Relaxed structures from a DFT study of Cu substituting for Al at the coincidence interface of NiAl(110) with two sheets of graphene

They can include metastable forms and reference structures, such as a clean host or a free molecule. Learned potentials proposed many of the starting structures, and made any amorphous part.

A periodic cell (Al53C80CuNi54), relaxed in r2SCAN+rVV10 with the first 58 atoms held:
188
Lattice="8.5725 0 0 0 12.1234 0 -4.1205 0 20.717" pbc="T T T"
C -2.242 1.199 15.523
C -0.816 1.199 15.523
C 2.044 1.199 15.521
C 3.47 1.199 15.521
C -2.959 2.412 15.52
C -0.099 2.412 15.523
C 1.327 2.412 15.523
C 4.187 2.412 15.52
C -2.242 3.624 15.518
C -0.817 3.624 15.521
C 2.045 3.624 15.52
C 3.47 3.624 15.517
C -2.959 4.836 15.518
C -0.098 4.836 15.52
C 1.327 4.836 15.518
C 4.188 4.836 15.517
C -2.242 6.049 15.521
C -0.816 6.049 15.519
C 2.044 6.049 15.517
C 3.47 6.049 15.518
C -2.959 7.262 15.518
C -0.098 7.261 15.52
C 1.327 7.261 15.518
C 4.188 7.262 15.517
C -2.242 8.473 15.518
C -0.817 8.473 15.521
C 2.045 8.473 15.52
C 3.47 8.473 15.517
C -2.959 9.685 15.52
C -0.099 9.686 15.523
C 1.327 9.686 15.523
C 4.187 9.686 15.52
C -2.242 10.898 15.523
C -0.816 10.898 15.523
C 2.044 10.899 15.521
C 3.47 10.899 15.521
C -2.96 12.11 15.522
C -0.098 12.11 15.523
C 1.327 12.11 15.521
C 4.188 12.11 15.52
Al -2.02 2.006 19.077
Al 0.838 2.009 19.075
Al 3.696 2.007 19.075
Al -2.019 6.049 19.073
Al 0.839 6.049 19.079
Al 3.695 6.049 19.073
Al -2.02 10.091 19.077
Al 0.838 10.088 19.075
Al 3.696 10.09 19.075
Ni -3.449 4.03 19.255
Ni -0.593 4.028 19.253
Ni 2.267 4.027 19.254
Ni -3.449 8.068 19.255
Ni -0.593 8.07 19.253
Ni 2.267 8.07 19.254
Ni -3.45 12.11 19.255
Ni -0.588 12.11 19.254
Ni 2.263 12.11 19.255
Ni 0.672 2.008 0.478
Ni 3.53 2.008 0.478
Ni 6.387 2.007 0.477
Al 2.101 4.027 0.451
Al 4.958 4.027 0.451
Al 7.816 4.027 0.452
Ni 0.672 6.049 0.469
Ni 3.529 6.049 0.469
Ni 6.388 6.049 0.471
Al 2.101 8.07 0.451
Al 4.958 8.07 0.451
Al 7.816 8.07 0.452
Ni 0.671 10.09 0.478
Ni 3.53 10.089 0.478
Ni 6.387 10.09 0.477
Al 2.101 12.11 0.453
Al 4.958 12.11 0.455
Al 7.815 12.11 0.454
Al 2.101 2.006 2.491
Al 4.956 2.006 2.492
Al 7.818 2.006 2.492
Ni 0.673 4.028 2.468
Ni 3.528 4.029 2.468
Ni 6.387 4.026 2.466
Al 2.1 6.049 2.479
Al 4.959 6.049 2.48
Al 7.815 6.049 2.48
Ni 0.673 8.069 2.468
Ni 3.528 8.069 2.468
Ni 6.387 8.072 2.466
Al 2.101 10.091 2.491
Al 4.956 10.091 2.492
Al 7.818 10.091 2.492
Ni 0.672 12.11 2.471
Ni 3.53 12.11 2.472
Ni 6.387 12.11 2.474
Ni 0.679 2.006 4.533
Ni 3.522 2.006 4.533
Ni 6.387 2.006 4.521
Al -0.757 4.026 4.494
Al 2.101 4.027 4.499
Al 4.959 4.026 4.494
Ni 0.671 6.049 4.504
Ni 3.531 6.048 4.504
Ni 6.387 6.048 4.509
Al -0.757 8.071 4.494
Al 2.101 8.07 4.499
Al 4.958 8.07 4.494
Ni 0.679 10.091 4.533
Ni 3.522 10.091 4.533
Ni 6.387 10.091 4.521
Al -0.757 12.11 4.508
Al 2.101 12.11 4.501
Al 4.958 12.11 4.508
Al -0.76 2.012 6.533
Al 4.962 2.013 6.533
Ni 0.67 4.031 6.5
Ni 3.531 4.031 6.499
Ni 6.387 4.033 6.505
Al -0.754 6.048 6.522
Al 2.101 6.048 6.524
Al 4.956 6.048 6.522
Ni 0.67 8.066 6.499
Ni 3.531 8.066 6.5
Ni 6.387 8.064 6.505
Al -0.76 10.084 6.533
Al 4.962 10.085 6.533
Ni 0.662 12.11 6.503
Ni 3.54 12.111 6.503
Ni 6.387 12.11 6.532
Al 2.101 1.998 6.567
Al 2.101 10.099 6.566
Ni 0.667 6.048 8.436
Ni 3.535 6.049 8.436
Ni 6.387 6.048 8.434
Ni 0.642 2.031 8.451
Ni 3.559 2.031 8.45
Ni 6.387 1.996 8.451
Ni 0.643 10.065 8.451
Ni 3.559 10.065 8.451
Ni 6.386 10.101 8.451
Cu 2.101 12.11 8.539
Al -0.76 4.029 8.626
Al 2.101 4.038 8.612
Al 4.961 4.029 8.626
Al -0.76 8.068 8.625
Al 2.1 8.059 8.612
Al 4.961 8.068 8.626
Al -0.713 12.11 8.632
Al 4.914 12.11 8.632
C 2.762 0.015 12.149
C -1.524 0.015 12.165
C 1.337 0.015 12.15
C 5.623 0.015 12.165
C -0.806 1.227 12.166
C 0.618 1.227 12.157
C 3.48 1.227 12.157
C 4.905 1.227 12.165
C -1.525 2.439 12.172
C 1.338 2.439 12.163
C 2.761 2.439 12.163
C 5.624 2.439 12.172
C -0.806 3.652 12.174
C 0.619 3.651 12.172
C 3.48 3.651 12.173
C 4.905 3.651 12.174
C -1.525 4.864 12.181
C 1.337 4.864 12.176
C 2.762 4.864 12.176
C 5.623 4.864 12.181
C -0.806 6.076 12.183
C 0.618 6.076 12.178
C 3.481 6.076 12.178
C 4.904 6.076 12.183
C -1.525 7.288 12.18
C 1.337 7.289 12.176
C 2.762 7.289 12.175
C 5.623 7.288 12.181
C -0.806 8.501 12.174
C 0.619 8.501 12.172
C 3.48 8.501 12.172
C 4.905 8.501 12.173
C -1.525 9.714 12.171
C 1.337 9.714 12.162
C 2.761 9.714 12.162
C 5.624 9.714 12.171
C -0.806 10.925 12.165
C 0.619 10.926 12.157
C 3.48 10.926 12.156
C 4.905 10.925 12.164

A periodic cell (Al53C80CuNi54), relaxed in r2SCAN+rVV10 with the first 58 atoms held:
188
Lattice="8.5725 0 0 0 12.1234 0 -4.1205 0 20.717" pbc="T T T"
C -2.242 1.199 15.523
C -0.816 1.199 15.523
C 2.044 1.199 15.521
C 3.47 1.199 15.521
C -2.959 2.412 15.52
C -0.099 2.412 15.523
C 1.327 2.412 15.523
C 4.187 2.412 15.52
C -2.242 3.624 15.518
C -0.817 3.624 15.521
C 2.045 3.624 15.52
C 3.47 3.624 15.517
C -2.959 4.836 15.518
C -0.098 4.836 15.52
C 1.327 4.836 15.518
C 4.188 4.836 15.517
C -2.242 6.049 15.521
C -0.816 6.049 15.519
C 2.044 6.049 15.517
C 3.47 6.049 15.518
C -2.959 7.262 15.518
C -0.098 7.261 15.52
C 1.327 7.261 15.518
C 4.188 7.262 15.517
C -2.242 8.473 15.518
C -0.817 8.473 15.521
C 2.045 8.473 15.52
C 3.47 8.473 15.517
C -2.959 9.685 15.52
C -0.099 9.686 15.523
C 1.327 9.686 15.523
C 4.187 9.686 15.52
C -2.242 10.898 15.523
C -0.816 10.898 15.523
C 2.044 10.899 15.521
C 3.47 10.899 15.521
C -2.96 12.11 15.522
C -0.098 12.11 15.523
C 1.327 12.11 15.521
C 4.188 12.11 15.52
Al -2.02 2.006 19.077
Al 0.838 2.009 19.075
Al 3.696 2.007 19.075
Al -2.019 6.049 19.073
Al 0.839 6.049 19.079
Al 3.695 6.049 19.073
Al -2.02 10.091 19.077
Al 0.838 10.088 19.075
Al 3.696 10.09 19.075
Ni -3.449 4.03 19.255
Ni -0.593 4.028 19.253
Ni 2.267 4.027 19.254
Ni -3.449 8.068 19.255
Ni -0.593 8.07 19.253
Ni 2.267 8.07 19.254
Ni -3.45 12.11 19.255
Ni -0.588 12.11 19.254
Ni 2.263 12.11 19.255
Ni 0.671 2.007 0.478
Ni 3.53 2.007 0.478
Ni 6.387 2.008 0.477
Al 2.1 4.028 0.454
Al 4.958 4.028 0.453
Al 7.815 4.028 0.454
Ni 0.672 6.049 0.478
Ni 3.529 6.049 0.478
Ni 6.387 6.048 0.477
Al 2.101 8.069 0.451
Al 4.958 8.068 0.451
Al 7.816 8.068 0.452
Ni 0.671 10.09 0.47
Ni 3.53 10.09 0.47
Ni 6.386 10.089 0.471
Al 2.101 12.111 0.451
Al 4.958 12.111 0.453
Al 7.815 12.111 0.452
Al 2.1 2.008 2.491
Al 4.956 2.009 2.492
Al 7.817 2.009 2.492
Ni 0.672 4.028 2.472
Ni 3.529 4.028 2.472
Ni 6.386 4.028 2.473
Al 2.1 6.048 2.491
Al 4.956 6.047 2.492
Al 7.818 6.047 2.492
Ni 0.673 8.07 2.468
Ni 3.528 8.069 2.468
Ni 6.387 8.066 2.467
Al 2.1 10.09 2.48
Al 4.959 10.089 2.481
Al 7.814 10.09 2.481
Ni 0.673 12.11 2.468
Ni 3.528 12.11 2.468
Ni 6.387 12.113 2.467
Ni 0.679 2.009 4.533
Ni 3.522 2.009 4.533
Ni 6.386 2.008 4.521
Al -0.757 4.027 4.508
Al 2.1 4.028 4.502
Al 4.958 4.028 4.508
Ni 0.679 6.046 4.534
Ni 3.522 6.046 4.534
Ni 6.387 6.047 4.521
Al -0.757 8.067 4.494
Al 2.1 8.068 4.499
Al 4.958 8.067 4.495
Ni 0.67 10.089 4.504
Ni 3.531 10.089 4.504
Ni 6.387 10.089 4.51
Al -0.757 12.111 4.495
Al 2.1 12.111 4.499
Al 4.958 12.111 4.495
Al -0.761 2.001 6.534
Al 4.961 2.002 6.534
Ni 0.66 4.027 6.504
Ni 3.541 4.028 6.503
Ni 6.386 4.027 6.532
Al -0.761 6.053 6.533
Al 4.962 6.053 6.533
Ni 0.67 8.071 6.5
Ni 3.53 8.071 6.5
Ni 6.387 8.074 6.505
Al -0.754 10.089 6.524
Al 2.1 10.089 6.522
Al 4.955 10.089 6.524
Ni 0.671 12.107 6.5
Ni 3.53 12.106 6.5
Ni 6.386 12.104 6.505
Al 2.1 2.017 6.568
Al 2.1 6.037 6.57
Ni 0.671 10.089 8.436
Ni 3.53 10.09 8.436
Ni 6.386 10.087 8.435
Ni 0.641 1.98 8.452
Ni 3.559 1.98 8.452
Ni 6.386 2.021 8.451
Cu 2.101 4.028 8.535
Ni 6.387 6.034 8.45
Ni 0.637 6.072 8.453
Ni 3.563 6.072 8.453
Al -0.712 4.025 8.636
Al 4.912 4.026 8.636
Al -0.761 8.071 8.625
Al 2.101 8.075 8.613
Al 4.961 8.071 8.626
Al -0.761 12.107 8.622
Al 2.1 12.101 8.617
Al 4.962 12.107 8.624
C 1.277 2.489 12.148
C 2.701 2.489 12.148
C 0.558 3.701 12.146
C 3.419 3.701 12.146
C 1.276 4.913 12.144
C 2.701 4.913 12.143
C -1.585 0.064 12.178
C 1.276 0.064 12.171
C 2.701 0.064 12.17
C 5.562 0.064 12.177
C -0.867 1.277 12.169
C 0.558 1.277 12.161
C 3.42 1.277 12.161
C 4.844 1.277 12.168
C -1.586 2.488 12.161
C 5.563 2.488 12.162
C -0.867 3.701 12.153
C 4.844 3.701 12.152
C -1.585 4.914 12.159
C 5.563 4.914 12.159
C -0.866 6.126 12.166
C 0.557 6.126 12.156
C 3.42 6.126 12.156
C 4.844 6.126 12.165
C -1.585 7.338 12.175
C 1.276 7.338 12.168
C 2.701 7.338 12.167
C 5.563 7.338 12.175
C -0.867 8.551 12.179
C 0.558 8.551 12.178
C 3.419 8.551 12.179
C 4.844 8.551 12.179
C -1.586 9.763 12.183
C 1.277 9.763 12.182
C 2.701 9.763 12.182
C 5.563 9.763 12.184
C -0.867 10.975 12.183
C 0.558 10.975 12.18
C 3.42 10.975 12.18
C 4.844 10.975 12.182

A periodic cell (Al53C80CuNi54), relaxed in r2SCAN+rVV10 with the first 58 atoms held:
188
Lattice="8.5725 0 0 0 12.1234 0 -4.1205 0 20.717" pbc="T T T"
C -2.242 1.199 15.523
C -0.816 1.199 15.523
C 2.044 1.199 15.521
C 3.47 1.199 15.521
C -2.959 2.412 15.52
C -0.099 2.412 15.523
C 1.327 2.412 15.523
C 4.187 2.412 15.52
C -2.242 3.624 15.518
C -0.817 3.624 15.521
C 2.045 3.624 15.52
C 3.47 3.624 15.517
C -2.959 4.836 15.518
C -0.098 4.836 15.52
C 1.327 4.836 15.518
C 4.188 4.836 15.517
C -2.242 6.049 15.521
C -0.816 6.049 15.519
C 2.044 6.049 15.517
C 3.47 6.049 15.518
C -2.959 7.262 15.518
C -0.098 7.261 15.52
C 1.327 7.261 15.518
C 4.188 7.262 15.517
C -2.242 8.473 15.518
C -0.817 8.473 15.521
C 2.045 8.473 15.52
C 3.47 8.473 15.517
C -2.959 9.685 15.52
C -0.099 9.686 15.523
C 1.327 9.686 15.523
C 4.187 9.686 15.52
C -2.242 10.898 15.523
C -0.816 10.898 15.523
C 2.044 10.899 15.521
C 3.47 10.899 15.521
C -2.96 12.11 15.522
C -0.098 12.11 15.523
C 1.327 12.11 15.521
C 4.188 12.11 15.52
Al -2.02 2.006 19.077
Al 0.838 2.009 19.075
Al 3.696 2.007 19.075
Al -2.019 6.049 19.073
Al 0.839 6.049 19.079
Al 3.695 6.049 19.073
Al -2.02 10.091 19.077
Al 0.838 10.088 19.075
Al 3.696 10.09 19.075
Ni -3.449 4.03 19.255
Ni -0.593 4.028 19.253
Ni 2.267 4.027 19.254
Ni -3.449 8.068 19.255
Ni -0.593 8.07 19.253
Ni 2.267 8.07 19.254
Ni -3.45 12.11 19.255
Ni -0.588 12.11 19.254
Ni 2.263 12.11 19.255
Ni 0.672 2.007 0.478
Ni 3.53 2.007 0.478
Ni 6.387 2.008 0.478
Al 2.101 4.027 0.452
Al 4.958 4.027 0.451
Al 7.816 4.027 0.451
Ni 0.672 6.049 0.469
Ni 3.529 6.049 0.471
Ni 6.388 6.049 0.47
Al 2.101 8.07 0.452
Al 4.958 8.07 0.451
Al 7.816 8.07 0.452
Ni 0.672 10.09 0.478
Ni 3.53 10.09 0.478
Ni 6.387 10.089 0.478
Al 2.101 12.11 0.453
Al 4.958 12.11 0.455
Al 7.815 12.11 0.454
Al 2.099 2.006 2.492
Al 4.961 2.006 2.492
Al 7.816 2.006 2.491
Ni 0.671 4.028 2.468
Ni 3.53 4.025 2.467
Ni 6.388 4.029 2.468
Al 2.102 6.048 2.48
Al 4.957 6.048 2.48
Al 7.816 6.048 2.48
Ni 0.671 8.069 2.468
Ni 3.53 8.072 2.467
Ni 6.388 8.069 2.468
Al 2.099 10.091 2.492
Al 4.961 10.091 2.493
Al 7.816 10.091 2.492
Ni 0.672 12.11 2.472
Ni 3.529 12.11 2.474
Ni 6.387 12.11 2.472
Ni 0.665 2.006 4.534
Ni 3.53 2.006 4.521
Ni 6.394 2.005 4.534
Al -0.757 4.027 4.499
Al 2.101 4.026 4.495
Al 4.958 4.026 4.494
Ni 0.674 6.048 4.504
Ni 3.53 6.048 4.51
Ni 6.386 6.049 4.504
Al -0.756 8.07 4.499
Al 2.101 8.07 4.495
Al 4.958 8.071 4.494
Ni 0.665 10.091 4.534
Ni 3.529 10.091 4.521
Ni 6.394 10.092 4.534
Al -0.756 12.11 4.501
Al 2.101 12.11 4.509
Al 4.958 12.11 4.509
Al 2.105 2.013 6.534
Al 4.955 2.012 6.534
Ni 0.673 4.031 6.5
Ni 3.531 4.033 6.505
Ni 6.386 4.031 6.5
Al -0.756 6.048 6.522
Al 2.099 6.048 6.525
Al 4.961 6.049 6.523
Ni 0.673 8.066 6.5
Ni 3.53 8.064 6.505
Ni 6.386 8.066 6.5
Al 2.105 10.085 6.534
Al 4.954 10.084 6.535
Ni 0.684 12.111 6.504
Ni 3.529 12.11 6.533
Ni 6.376 12.11 6.503
Al -0.756 1.997 6.568
Al -0.756 10.1 6.569
Ni 0.672 6.049 8.437
Ni 3.533 6.048 8.437
Ni 6.385 6.048 8.434
Ni 0.704 2.032 8.452
Ni 3.53 1.993 8.453
Ni 6.357 2.034 8.452
Ni 0.705 10.065 8.453
Ni 3.528 10.104 8.453
Ni 6.357 10.063 8.452
Cu -0.757 12.11 8.537
Al -0.756 4.036 8.617
Al 2.104 4.031 8.621
Al 4.955 4.029 8.627
Al -0.757 8.061 8.617
Al 2.105 8.065 8.622
Al 4.956 8.068 8.626
Al 2.056 12.111 8.637
Al 5.006 12.11 8.633
C -1.532 0.023 12.148
C -0.813 10.934 12.15
C 1.33 0.023 12.151
C 2.754 0.023 12.157
C 5.616 0.023 12.156
C -0.813 1.236 12.151
C 0.611 1.236 12.152
C 3.473 1.236 12.163
C 4.897 1.236 12.163
C -1.532 2.447 12.162
C 1.33 2.448 12.165
C 2.754 2.448 12.169
C 5.617 2.447 12.167
C -0.813 3.66 12.172
C 0.612 3.66 12.174
C 3.473 3.66 12.178
C 4.898 3.66 12.175
C -1.532 4.873 12.181
C 1.33 4.873 12.18
C 2.755 4.873 12.18
C 5.616 4.873 12.182
C -0.813 6.085 12.185
C 0.611 6.085 12.181
C 3.474 6.085 12.182
C 4.897 6.085 12.185
C -1.532 7.297 12.181
C 1.33 7.297 12.179
C 2.755 7.297 12.18
C 5.616 7.297 12.182
C -0.813 8.51 12.171
C 0.611 8.51 12.173
C 3.473 8.51 12.177
C 4.898 8.51 12.174
C -1.532 9.722 12.16
C 1.33 9.722 12.165
C 2.754 9.722 12.169
C 5.617 9.722 12.166
C 0.611 10.934 12.151
C 3.473 10.934 12.163
C 4.897 10.934 12.162

A slab (Al53C80CuNi54), relaxed in r2SCAN+rVV10 with the first 58 atoms held:
188
Lattice="8.5725 0 0 0 12.1234 0 0 0 30.2" pbc="T T F"
C 2.044 1.199 9.864
C 3.47 1.199 9.864
C 6.331 1.199 9.865
C 7.757 1.199 9.866
C 1.327 2.412 9.865
C 4.187 2.412 9.863
C 5.614 2.412 9.862
C 8.474 2.412 9.865
C 2.045 3.624 9.863
C 3.47 3.624 9.86
C 6.331 3.624 9.861
C 7.756 3.624 9.864
C 1.327 4.836 9.861
C 4.188 4.836 9.86
C 5.614 4.836 9.861
C 8.475 4.836 9.862
C 2.044 6.049 9.86
C 3.47 6.049 9.861
C 6.331 6.049 9.863
C 7.757 6.049 9.862
C 1.327 7.261 9.861
C 4.188 7.262 9.86
C 5.614 7.262 9.861
C 8.475 7.261 9.862
C 2.045 8.473 9.863
C 3.47 8.473 9.86
C 6.331 8.473 9.861
C 7.756 8.473 9.864
C 1.327 9.686 9.865
C 4.187 9.686 9.863
C 5.614 9.685 9.862
C 8.474 9.686 9.865
C 2.044 10.899 9.864
C 3.47 10.899 9.864
C 6.331 10.898 9.865
C 7.757 10.898 9.866
C 1.327 12.11 9.864
C 4.188 12.11 9.863
C 5.613 12.11 9.865
C 8.475 12.11 9.866
Al 0.838 2.009 13.417
Al 3.696 2.007 13.418
Al 6.553 2.006 13.42
Al 0.839 6.049 13.422
Al 3.695 6.049 13.416
Al 6.554 6.049 13.416
Al 0.838 10.088 13.417
Al 3.696 10.09 13.418
Al 6.553 10.091 13.42
Ni 2.267 4.027 13.597
Ni 5.124 4.03 13.598
Ni 7.98 4.028 13.596
Ni 2.267 8.07 13.597
Ni 5.124 8.068 13.598
Ni 7.98 8.07 13.596
Ni 2.263 12.11 13.598
Ni 5.123 12.11 13.597
Ni 7.985 12.11 13.596
C 0.57 1.171 6.492
C 3.432 1.171 6.492
C 4.857 1.171 6.492
C 7.718 1.171 6.492
C 1.289 2.383 6.492
C 2.714 2.383 6.491
C 5.575 2.383 6.492
C 7 2.383 6.492
C 0.57 3.595 6.491
C 3.432 3.596 6.491
C 4.857 3.595 6.491
C 7.718 3.596 6.491
C 1.289 4.808 6.491
C 2.714 4.808 6.49
C 5.575 4.808 6.491
C 7 4.808 6.491
C 0.57 6.02 6.49
C 3.432 6.02 6.49
C 4.857 6.02 6.49
C 7.718 6.02 6.491
C 1.289 7.233 6.49
C 2.714 7.232 6.49
C 5.575 7.233 6.491
C 7 7.232 6.491
C 0.57 8.445 6.491
C 3.432 8.445 6.491
C 4.857 8.445 6.491
C 7.718 8.445 6.491
C 1.289 9.657 6.491
C 2.714 9.657 6.491
C 5.575 9.657 6.491
C 7 9.657 6.491
C 0.57 10.869 6.492
C 3.432 10.87 6.492
C 4.857 10.87 6.492
C 7.718 10.87 6.492
C 1.289 12.082 6.492
C 2.714 12.082 6.492
C 5.575 12.082 6.492
C 7 12.082 6.492
Ni 2.266 2.008 15.534
Ni 5.125 2.006 15.535
Ni 7.981 2.007 15.535
Al 0.837 4.029 15.512
Al 3.695 4.028 15.513
Al 6.553 4.028 15.512
Ni 2.267 6.049 15.534
Ni 5.125 6.05 15.535
Ni 7.98 6.05 15.535
Al 0.836 8.068 15.511
Al 3.696 8.069 15.512
Al 6.552 8.07 15.512
Ni 2.266 10.09 15.53
Ni 5.123 10.09 15.528
Ni 7.983 10.089 15.528
Al 0.836 12.111 15.513
Al 3.696 12.111 15.512
Al 6.553 12.11 15.511
Al 0.836 2.008 17.546
Al 3.696 2.008 17.546
Al 6.553 2.004 17.548
Ni 2.266 4.028 17.529
Ni 5.127 4.028 17.527
Ni 7.979 4.028 17.527
Al 0.836 6.048 17.546
Al 3.696 6.048 17.546
Al 6.552 6.052 17.548
Ni 2.267 8.066 17.519
Ni 5.127 8.07 17.531
Ni 7.978 8.07 17.531
Al 0.841 10.089 17.538
Al 3.691 10.09 17.538
Al 6.553 10.09 17.535
Ni 2.266 12.113 17.52
Ni 5.128 12.109 17.531
Ni 7.978 12.109 17.531
Ni 5.096 10.09 19.534
Ni 8.009 10.089 19.534
Ni 2.266 2.011 19.575
Ni 5.13 2 19.574
Ni 7.976 2 19.575
Al 0.833 4.028 19.556
Al 3.7 4.027 19.556
Al 6.553 4.028 19.557
Ni 2.267 6.044 19.575
Ni 5.129 6.056 19.575
Ni 7.976 6.056 19.574
Al 0.842 8.065 19.551
Al 3.691 8.065 19.551
Al 6.552 8.101 19.58
Ni 2.266 10.09 19.572
Al 0.841 12.114 19.551
Al 3.691 12.115 19.551
Al 6.553 12.079 19.58
Cu 6.553 10.089 21.516
Al 0.836 2.002 21.586
Al 3.697 2.001 21.586
Al 6.552 2.011 21.586
Ni 2.266 4.028 21.569
Ni 5.121 4.028 21.569
Ni 7.984 4.028 21.569
Al 6.553 6.044 21.586
Al 0.836 6.054 21.586
Al 3.697 6.054 21.586
Ni 2.267 8.076 21.567
Ni 5.113 8.058 21.57
Ni 7.991 8.059 21.569
Al 0.812 10.089 21.563
Al 3.721 10.09 21.563
Ni 2.266 12.103 21.567
Ni 5.114 12.12 21.569
Ni 7.992 12.121 21.57
Ni 2.266 2.005 23.497
Ni 5.125 2.005 23.498
Ni 7.98 2.004 23.498
Ni 2.266 6.05 23.497
Ni 5.126 6.051 23.498
Ni 7.98 6.051 23.498
Ni 2.266 10.089 23.468
Ni 5.117 10.089 23.463
Ni 7.988 10.09 23.463
Al 6.553 8.088 23.646
Al 6.552 12.091 23.646
Al 0.836 4.028 23.69
Al 3.697 4.028 23.691
Al 6.553 4.028 23.694
Al 0.836 8.074 23.687
Al 3.696 8.074 23.688
Al 0.836 12.104 23.688
Al 3.697 12.104 23.687

A slab (Al53C80CuNi54), relaxed in r2SCAN+rVV10 with the first 58 atoms held:
188
Lattice="8.5725 0 0 0 12.1234 0 0 0 30.2" pbc="T T F"
C 2.044 1.199 9.864
C 3.47 1.199 9.864
C 6.331 1.199 9.865
C 7.757 1.199 9.866
C 1.327 2.412 9.865
C 4.187 2.412 9.863
C 5.614 2.412 9.862
C 8.474 2.412 9.865
C 2.045 3.624 9.863
C 3.47 3.624 9.86
C 6.331 3.624 9.861
C 7.756 3.624 9.864
C 1.327 4.836 9.861
C 4.188 4.836 9.86
C 5.614 4.836 9.861
C 8.475 4.836 9.862
C 2.044 6.049 9.86
C 3.47 6.049 9.861
C 6.331 6.049 9.863
C 7.757 6.049 9.862
C 1.327 7.261 9.861
C 4.188 7.262 9.86
C 5.614 7.262 9.861
C 8.475 7.261 9.862
C 2.045 8.473 9.863
C 3.47 8.473 9.86
C 6.331 8.473 9.861
C 7.756 8.473 9.864
C 1.327 9.686 9.865
C 4.187 9.686 9.863
C 5.614 9.685 9.862
C 8.474 9.686 9.865
C 2.044 10.899 9.864
C 3.47 10.899 9.864
C 6.331 10.898 9.865
C 7.757 10.898 9.866
C 1.327 12.11 9.864
C 4.188 12.11 9.863
C 5.613 12.11 9.865
C 8.475 12.11 9.866
Al 0.838 2.009 13.417
Al 3.696 2.007 13.418
Al 6.553 2.006 13.42
Al 0.839 6.049 13.422
Al 3.695 6.049 13.416
Al 6.554 6.049 13.416
Al 0.838 10.088 13.417
Al 3.696 10.09 13.418
Al 6.553 10.091 13.42
Ni 2.267 4.027 13.597
Ni 5.124 4.03 13.598
Ni 7.98 4.028 13.596
Ni 2.267 8.07 13.597
Ni 5.124 8.068 13.598
Ni 7.98 8.07 13.596
Ni 2.263 12.11 13.598
Ni 5.123 12.11 13.597
Ni 7.985 12.11 13.596
C 0.669 1.142 6.49
C 3.531 1.142 6.49
C 4.955 1.142 6.49
C 7.817 1.142 6.49
C 1.387 2.355 6.49
C 2.812 2.354 6.49
C 5.674 2.355 6.49
C 7.098 2.354 6.49
C 0.669 3.567 6.489
C 3.531 3.567 6.489
C 4.955 3.567 6.489
C 7.817 3.567 6.49
C 1.387 4.779 6.489
C 2.812 4.779 6.489
C 5.674 4.779 6.489
C 7.098 4.779 6.489
C 0.669 5.992 6.489
C 3.531 5.992 6.489
C 4.955 5.992 6.489
C 7.817 5.992 6.489
C 1.387 7.204 6.489
C 2.812 7.204 6.489
C 5.674 7.204 6.489
C 7.098 7.204 6.489
C 0.669 8.416 6.489
C 3.531 8.416 6.489
C 4.955 8.416 6.489
C 7.817 8.416 6.489
C 1.387 9.629 6.49
C 2.812 9.629 6.489
C 5.674 9.629 6.49
C 7.098 9.629 6.49
C 0.669 10.841 6.49
C 3.531 10.841 6.49
C 4.955 10.841 6.49
C 7.817 10.841 6.49
C 1.387 12.053 6.49
C 2.812 12.053 6.49
C 5.674 12.053 6.49
C 7.098 12.053 6.49
Ni 2.266 2.009 15.536
Ni 5.124 2.009 15.536
Ni 7.982 2.008 15.535
Al 0.837 4.029 15.511
Al 3.695 4.029 15.511
Al 6.553 4.028 15.511
Ni 2.267 6.05 15.529
Ni 5.124 6.05 15.528
Ni 7.981 6.05 15.53
Al 0.837 8.071 15.511
Al 3.695 8.071 15.511
Al 6.553 8.071 15.512
Ni 2.266 10.09 15.535
Ni 5.124 10.091 15.536
Ni 7.982 10.091 15.535
Al 0.837 12.111 15.514
Al 3.695 12.111 15.513
Al 6.553 12.111 15.512
Al 0.84 2.009 17.549
Al 3.695 2.009 17.548
Al 6.55 2.009 17.548
Ni 2.267 4.031 17.525
Ni 5.122 4.031 17.525
Ni 7.981 4.028 17.523
Al 0.836 6.051 17.539
Al 3.695 6.051 17.538
Al 6.554 6.051 17.539
Ni 2.267 8.071 17.525
Ni 5.123 8.071 17.525
Ni 7.982 8.074 17.524
Al 0.84 10.093 17.549
Al 3.695 10.093 17.548
Al 6.551 10.093 17.549
Ni 2.266 12.113 17.528
Ni 5.124 12.113 17.527
Ni 7.981 12.113 17.529
Ni 2.273 2.01 19.587
Ni 5.117 2.01 19.587
Ni 7.981 2.011 19.574
Al 0.837 4.031 19.55
Al 3.695 4.031 19.555
Al 6.553 4.031 19.55
Ni 2.265 6.052 19.561
Ni 5.125 6.053 19.561
Ni 7.981 6.053 19.567
Al 0.837 8.074 19.55
Al 3.695 8.074 19.555
Al 6.553 8.074 19.55
Ni 2.273 10.095 19.587
Ni 5.117 10.095 19.587
Ni 7.982 10.094 19.574
Al 0.836 12.114 19.561
Al 3.695 12.114 19.555
Al 6.554 12.114 19.561
Al 0.832 2.018 21.584
Al 3.695 2.001 21.617
Al 6.557 2.017 21.584
Ni 2.265 4.036 21.557
Ni 5.125 4.036 21.557
Ni 7.981 4.038 21.563
Al 0.84 6.053 21.577
Al 3.695 6.053 21.576
Al 6.55 6.053 21.577
Ni 2.265 8.071 21.557
Ni 5.125 8.07 21.557
Ni 7.981 8.068 21.563
Al 0.833 10.089 21.584
Al 3.695 10.105 21.617
Al 6.558 10.088 21.584
Ni 2.251 12.115 21.555
Ni 5.139 12.114 21.555
Ni 7.981 12.115 21.588
Ni 2.233 2.038 23.496
Ni 5.157 2.038 23.496
Ni 7.981 1.999 23.5
Ni 2.264 6.054 23.487
Ni 5.126 6.053 23.487
Ni 7.981 6.053 23.486
Ni 2.233 10.069 23.496
Ni 5.157 10.069 23.496
Ni 7.982 10.107 23.5
Cu 3.695 12.115 23.578
Al 0.835 4.034 23.688
Al 3.694 4.04 23.678
Al 6.556 4.034 23.688
Al 0.835 8.072 23.688
Al 3.696 8.066 23.678
Al 6.555 8.072 23.688
Al 0.884 12.115 23.695
Al 6.506 12.115 23.695
